We ran r2SCAN+U on Ba2LaTi3O9 (Cmmm) and found that its volume scaling exponent of the magnetic moment is 0.61 and its bulk modulus (K) is 185 GPa. When BaCoNiP$_{2}$ (No. 119) is calculated with DFT (r2SCAN), the volume scaling exponent of the magnetic moment is 1.24 and the bulk modulus (K) is 82.8 GPa. When FeHf$_{2}$In (No. 123) is calculated with DFT (r2SCAN), the volume scaling exponent of the magnetic moment is 1.43 and the bulk modulus (K) is 120 GPa. We ran DFT (r2SCAN) on InNiS$_{2}$ (No. 9) and found that its volume scaling exponent of the magnetic moment is 0.40 and its bulk modulus (K) is 70.7 GPa. When Mg$_{5}$Sc$_{6}$Zn (No. 65) is calculated with DFT (r2SCAN), the volume scaling exponent of the magnetic moment is 0.88 and the bulk modulus (K) is 54.7 GPa. When In$_{2}$Ni$_{4}$Sr (No. 140) is calculated with DFT (r2SCAN), the volume scaling exponent of the magnetic moment is 5.00 and the bulk modulus (K) is 84.5 GPa. We ran DFT (r2SCAN) on Zr2NiAl3 (R-3m) and found that its volume scaling exponent of the magnetic moment is 1.22 and its bulk modulus (K) is 131 GPa. We ran DFT (r2SCAN) on FeGe$_{3}$Ir$_{4}$Y$_{2}$ (No. 115) and found that its volume scaling exponent of the magnetic moment is 0.76 and its bulk modulus (K) is 174 GPa.